Computed values

Pt2PdAl (Fmmm) by WC → DOS within ~0.4 eV of EF 0.558 states/eV per atom
Mn6Zn2CN (Fm-3m) by DFT-PBEsol (remark: doubtful: two programs disagree under PBEsol) → DOS within ~0.4 eV of EF 0.963 states/eV per atom, max. atomic spin moment ms 1.341 μB
HfMn4Zn (F-43m) by vdW-DF2 → DOS within ~0.4 eV of EF 1.434 states/eV per atom
ScAgGa (Amm2) by DFT (LDA) → DOS within ~0.4 eV of EF 0.666 states/eV per atom
ThSiSe (No. 139) by optB86b-vdW → DOS within ~0.4 eV of EF 0.221 states/eV per atom
CaAuZn2Sn (Fmm2) by DFT-r2SCAN → DOS within ~0.4 eV of EF 0.394 states/eV per atom
Ba₂LaPt₃Sn₃ (No. 155) by HSEsol → DOS within ~0.4 eV of EF 0.521 states/eV per atom, highest Γ-point phonon frequency of the simulation cell 181.7 cm⁻¹
Ta₃NbMo₃Pt (No. 47) by r²SCAN+D3(BJ)-ATM → DOS within ~0.4 eV of EF 0.584 states/eV per atom, formation energy referenced to the Pmmm phases of Nb₄Mo₃Pt and Ta₄Mo₃Pt 3.201 meV per atom
ZnPd₃Cu₄ (No. 229) by DFT-PBEsol → DOS within ~0.4 eV of EF 0.358 states/eV per atom, highest Γ-point phonon frequency of the simulation cell 256.7 cm⁻¹
TiSeTe (No. 216), at the lattice parameters of HfSeTe by TASK → DOS within ~0.4 eV of EF 0.335 states/eV per atom
NbRuNiCu (No. 2) by HSE12s → DOS within ~0.4 eV of EF 0.276 states/eV per atom
PtSi₂ (No. 58) by WC → DOS within ~0.4 eV of EF 0.335 states/eV per atom
TiNb5W2Al4 (I4mm), +2.4% shear strain between [110] and [001] by r²SCAN+SOC → DOS within ~0.4 eV of EF 0.670 states/eV per atom, strain-induced change in total energy 2.049 meV per atom, stress in shear 1.674 GPa
CaAuLi (No. 8) by DFT-PBEsol → DOS within ~0.4 eV of EF 0.488 states/eV per atom
ordered Ta₀.₅Nb₀.₅Pd (No. 123) by SG4 → DOS within ~0.4 eV of EF 0.718 states/eV per atom, formation energy referenced to the P4/mmm phases of NbPd and TaPd -3.919 meV per atom
AlAu₂Cu₉ (No. 164) by MS-B86bl → DOS within ~0.4 eV of EF 0.306 states/eV per atom
W₃Zn₂CdAl₆ (No. 69) by DFT-PBEsol → DOS within ~0.4 eV of EF 0.135 states/eV per atom
Ta₂NbIrNi₂ (No. 107) by DFT-PBEsol → DOS within ~0.4 eV of EF 0.908 states/eV per atom, GH 77.11 GPa, E_VRH 208.9 GPa, highest Γ-point phonon frequency of the simulation cell 240.6 cm⁻¹, formation energy referenced to the P4/mmm phases of Nb₃IrNi₂ and Ta₃IrNi₂ -1.393 meV per atom, Poisson's ratio (Voigt–Reuss–Hill average) 0.354
FePb₂ (No. 69) by DFT (LDA) → DOS within ~0.4 eV of EF 0.716 states/eV per atom, max. atomic spin moment ms 2.475 μB
Ba₂Sr₃Pt (No. 12) by DFT-PBEsol (remark: doubtful: it relaxed to a cell whose proportions differ from the given one's by over 8%) → DOS within ~0.4 eV of EF 1.006 states/eV per atom, highest Γ-point phonon frequency of the simulation cell 149.0 cm⁻¹
FeRuRh10 (C2/m) by DFT-r2SCAN (remark: not the ground state) → DOS within ~0.4 eV of EF 1.138 states/eV per atom, spin polarisation of the electronic states near the Fermi level 10.24 %, highest Γ-point phonon frequency of the simulation cell 250.1 cm⁻¹, max. atomic spin moment ms 3.431 μB, formation energy referenced to the Cmmm phases of RuRh₅ and FeRh₅ -4.280 meV per atom
LaCuPt₂Zn₂ (No. 66) by DFT-PBEsol → DOS within ~0.4 eV of EF 0.423 states/eV per atom, GH 62.65 GPa, E_VRH 163.6 GPa, highest Γ-point phonon frequency of the simulation cell 275.0 cm⁻¹, Poisson's ratio (Voigt–Reuss–Hill average) 0.306, longitudinal wave velocity of the polycrystalline aggregate 4.369 km s⁻¹
CePtIn₃ (No. 107) by DFT-HSE06 → DOS within ~0.4 eV of EF 0.335 states/eV per atom, spin polarisation of the electronic states near the Fermi level 0.79 %, max. atomic spin moment ms 1.009 μB
NiCu (No. 12) by AM05 → DOS within ~0.4 eV of EF 1.190 states/eV per atom